Simulation summary

Na3 Sb1 Te4 (No. 221), at the lattice parameters of Ag<sub>3</sub>SbTe<sub>4</sub> by PET-OMat-S (machine-learned potential) => elastic constant C<sub>11</sub> 129.7 GPa, elastic constant C<sub>12</sub> 12.64 GPa, elastic constant C<sub>44</sub> -14.62 GPa
copper scandium chromium selenide (CuScCr<sub>2</sub>Se<sub>6</sub>) (No. 146) by SevenNet-0 (machine-learned potential) => elastic constant C<sub>11</sub> 69.14 GPa, elastic constant C<sub>12</sub> 26.20 GPa, elastic constant C<sub>13</sub> 24.69 GPa, elastic constant C<sub>33</sub> 39.71 GPa, elastic constant C<sub>44</sub> 0.23 GPa
Pt (platinum) (No. 225) by GFN1-xTB (tight binding) => elastic constant C<sub>11</sub> 198.9 GPa, elastic constant C<sub>12</sub> 190.8 GPa, elastic constant C<sub>44</sub> -28.25 GPa [experiment: C11 346.7 GPa (fcc, 298 K), C12 254 GPa (fcc), C44 76.5 GPa (fcc)]
magnesium beryllium selenide (MgBeSe<sub>2</sub>) (No. 166) by PET-MAD-S 1.6 (machine-learned potential) => elastic constant C<sub>11</sub> 106.0 GPa, elastic constant C<sub>12</sub> 73.85 GPa, elastic constant C<sub>13</sub> 33.01 GPa, elastic constant C<sub>33</sub> 171.5 GPa, elastic constant C<sub>44</sub> 38.67 GPa
Ca3TaCAs2 (P-6m2) by MACE-MPA-0 (machine-learned potential) => elastic constant C<sub>11</sub> 37.77 GPa, elastic constant C<sub>12</sub> 69.57 GPa, elastic constant C<sub>13</sub> 42.31 GPa, elastic constant C<sub>33</sub> 95.39 GPa, elastic constant C<sub>44</sub> 17.79 GPa
InSb (indium(III) antimonide) (No. 166), under 2 GPa pressure by PET-OMAD-S (machine-learned potential) => elastic constant C<sub>11</sub> 75.59 GPa, elastic constant C<sub>12</sub> 55.67 GPa, elastic constant C<sub>13</sub> 46.81 GPa, elastic constant C<sub>33</sub> 77.53 GPa, elastic constant C<sub>44</sub> 3.56 GPa
SbBN2 (R3m) by MACE-MPA-0 (machine-learned potential) => elastic constant C<sub>11</sub> 296.4 GPa, elastic constant C<sub>12</sub> 187.0 GPa, elastic constant C<sub>13</sub> 41.59 GPa, elastic constant C<sub>33</sub> 439.6 GPa, elastic constant C<sub>44</sub> -10.40 GPa
Cu2TiSnO6 (R3) by SevenNet-0 (machine-learned potential) => elastic constant C<sub>11</sub> 197.1 GPa, elastic constant C<sub>12</sub> 147.3 GPa, elastic constant C<sub>13</sub> 66.47 GPa, elastic constant C<sub>33</sub> 123.8 GPa, elastic constant C<sub>44</sub> -37.32 GPa
ScInAl2N4 (P3m1) by MACE-MPA-0+D3(BJ) (machine-learned potential) => elastic constant C<sub>11</sub> 263.0 GPa, elastic constant C<sub>12</sub> 119.4 GPa, elastic constant C<sub>13</sub> 110.8 GPa, elastic constant C<sub>33</sub> 279.8 GPa, elastic constant C<sub>44</sub> -29.47 GPa
zinc ruthenium phosphide (ZnRuP<sub>2</sub>) (No. 160) by PET-OMat-S (machine-learned potential) => elastic constant C<sub>11</sub> 108.3 GPa, elastic constant C<sub>12</sub> 103.8 GPa, elastic constant C<sub>13</sub> 73.24 GPa, elastic constant C<sub>33</sub> 99.41 GPa, elastic constant C<sub>44</sub> 0.63 GPa
gold copper manganese arsenide (AuCuMn<sub>2</sub>As<sub>2</sub>) (No. 115) by PET-OMat-S (machine-learned potential) => elastic constant C<sub>11</sub> 85.21 GPa, elastic constant C<sub>12</sub> 102.9 GPa, elastic constant C<sub>13</sub> 60.25 GPa, elastic constant C<sub>33</sub> 109.4 GPa, elastic constant C<sub>44</sub> 7.87 GPa
titanium germanide (TiGe) (No. 216) by DFT-PBE (remark: doubtful: the cell is unstable against strain in DFT) => elastic constant C<sub>11</sub> 52.60 GPa, elastic constant C<sub>12</sub> 64.48 GPa, elastic constant C<sub>44</sub> -10.37 GPa
K5AgS3 (P-62m) by DFT-PBEsol (remark: doubtful: the cell is unstable against strain in DFT) => elastic constant C<sub>11</sub> 31.91 GPa, elastic constant C<sub>12</sub> 28.79 GPa, elastic constant C<sub>13</sub> 0.20 GPa, elastic constant C<sub>33</sub> 27.15 GPa, elastic constant C<sub>44</sub> -11.91 GPa
ordered W<sub>0.5</sub>Mo<sub>0.5</sub>Co<sub>3</sub> (No. 123) by EAM (force field) => elastic constant C<sub>11</sub> 133.2 GPa, elastic constant C<sub>12</sub> 219.8 GPa, elastic constant C<sub>13</sub> 164.9 GPa, elastic constant C<sub>33</sub> 214.8 GPa, elastic constant C<sub>44</sub> 98.23 GPa
barium titanium molybdenum sulfide (Ba<sub>2</sub>TiMoS<sub>6</sub>) (No. 164) by MACE-MPA-0 (machine-learned potential) => elastic constant C<sub>11</sub> 73.73 GPa, elastic constant C<sub>12</sub> 36.38 GPa, elastic constant C<sub>13</sub> 20.18 GPa, elastic constant C<sub>33</sub> 96.16 GPa, elastic constant C<sub>44</sub> -4.48 GPa
Rh-Pt-Ga compound RhPtGa<sub>2</sub> (No. 123) by SevenNet-l3i5 (machine-learned potential) => elastic constant C<sub>11</sub> 170.3 GPa, elastic constant C<sub>12</sub> 183.3 GPa, elastic constant C<sub>13</sub> 139.1 GPa, elastic constant C<sub>33</sub> 223.7 GPa, elastic constant C<sub>44</sub> 12.70 GPa
face-centered cubic niobium metal by MACE-MPA-0 (machine-learned potential) (remark: doubtful: the cell is unstable against strain in DFT) => elastic constant C<sub>11</sub> 73.89 GPa, elastic constant C<sub>12</sub> 251.0 GPa, elastic constant C<sub>44</sub> -61.99 GPa
Sr₂NbAuO₆ (Fm-3m) by MACE-MPA-0 (machine-learned potential) => elastic constant C<sub>11</sub> -177.3 GPa, elastic constant C<sub>12</sub> 269.6 GPa, elastic constant C<sub>44</sub> 41.20 GPa
Ga3 N4 Sb1 (No. 215) by PET-MAD-S 1.6 (machine-learned potential) (remark: doubtful: the cell is unstable against strain in DFT) => elastic constant C<sub>11</sub> 189.6 GPa, elastic constant C<sub>12</sub> 107.8 GPa, elastic constant C<sub>44</sub> -281.5 GPa
NaTiAs (P4/nmm), on the lattice of NaMnAs by PET-OMat-S (machine-learned potential) => elastic constant C<sub>11</sub> 78.91 GPa, elastic constant C<sub>12</sub> 94.80 GPa, elastic constant C<sub>13</sub> 55.09 GPa, elastic constant C<sub>33</sub> 117.9 GPa, elastic constant C<sub>44</sub> 21.49 GPa
Ti-Ni-Al compound TiNiAl (No. 156) by MACE-MPA-0 (machine-learned potential) => elastic constant C<sub>11</sub> 146.6 GPa, elastic constant C<sub>12</sub> 72.06 GPa, elastic constant C<sub>13</sub> 81.34 GPa, elastic constant C<sub>33</sub> 236.9 GPa, elastic constant C<sub>44</sub> 29.21 GPa
Ba1 Cl2 F2 Zn1 (No. 166) by PET-MAD-S 1.6+D3(BJ) (machine-learned potential) => elastic constant C<sub>11</sub> -45.21 GPa, elastic constant C<sub>12</sub> 102.5 GPa, elastic constant C<sub>13</sub> 22.37 GPa, elastic constant C<sub>33</sub> 27.18 GPa, elastic constant C<sub>44</sub> -8.02 GPa
bcc elemental silver by PET-OMat-S (machine-learned potential) => elastic constant C<sub>11</sub> 84.11 GPa, elastic constant C<sub>12</sub> 90.79 GPa, elastic constant C<sub>44</sub> 50.91 GPa
ruthenium silicide (RuSi<sub>2</sub>) (No. 225), at the lattice parameters of CoSi<sub>2</sub> by SevenNet-l3i5 (machine-learned potential) => elastic constant C<sub>11</sub> 156.4 GPa, elastic constant C<sub>12</sub> 218.8 GPa, elastic constant C<sub>44</sub> -80.53 GPa
TiSi<sub>2</sub> (titanium disilicide) (No. 225) by MACE-MPA-0 (machine-learned potential) (remark: doubtful: the cell is unstable against strain in DFT) => elastic constant C<sub>11</sub> -16.86 GPa, elastic constant C<sub>12</sub> 104.6 GPa, elastic constant C<sub>44</sub> -113.9 GPa
sodium mercury phosphide (NaHgP) (No. 186), at the lattice parameters of NaSnP by PET-OMAD-S (machine-learned potential) => elastic constant C<sub>11</sub> -35.61 GPa, elastic constant C<sub>12</sub> -26.05 GPa, elastic constant C<sub>13</sub> 24.53 GPa, elastic constant C<sub>33</sub> 2.43 GPa, elastic constant C<sub>44</sub> -0.98 GPa
calcium mercury arsenide (CaHgAs) (No. 194) by SevenNet-0 (machine-learned potential) (remark: doubtful: the cell is unstable against strain in DFT) => elastic constant C<sub>11</sub> 52.89 GPa, elastic constant C<sub>12</sub> 76.46 GPa, elastic constant C<sub>13</sub> 25.47 GPa, elastic constant C<sub>33</sub> 49.87 GPa, elastic constant C<sub>44</sub> 9.39 GPa
nickel mercury germanide (Ni<sub>2</sub>HgGe) (No. 225) by DFT (r2SCAN) (remark: doubtful: the cell is unstable against strain in DFT) => elastic constant C<sub>11</sub> 162.6 GPa, elastic constant C<sub>12</sub> 135.7 GPa, elastic constant C<sub>44</sub> -43.66 GPa
indium germanide (InGe) (No. 221) by DFT-PBE (remark: doubtful: the cell is unstable against strain in DFT) => elastic constant C<sub>11</sub> 43.70 GPa, elastic constant C<sub>12</sub> 52.41 GPa, elastic constant C<sub>44</sub> 10.82 GPa
Ru-Co-Ag compound RuCoAg<sub>2</sub> (No. 225) by SevenNet-l3i5 (machine-learned potential) => elastic constant C<sub>11</sub> 117.4 GPa, elastic constant C<sub>12</sub> 175.2 GPa, elastic constant C<sub>44</sub> 102.1 GPa
Cu-Ni-In compound Cu<sub>2</sub>NiIn (No. 216) by PET-OMat-S (machine-learned potential) => elastic constant C<sub>11</sub> 126.1 GPa, elastic constant C<sub>12</sub> 128.7 GPa, elastic constant C<sub>44</sub> 65.40 GPa
palladium tantalum silicide (Pd<sub>8</sub>Ta<sub>3</sub>Si) (No. 187) by SevenNet-0 (machine-learned potential) => elastic constant C<sub>11</sub> 101.5 GPa, elastic constant C<sub>12</sub> 339.7 GPa, elastic constant C<sub>13</sub> 140.1 GPa, elastic constant C<sub>33</sub> 272.4 GPa, elastic constant C<sub>44</sub> -1.60 GPa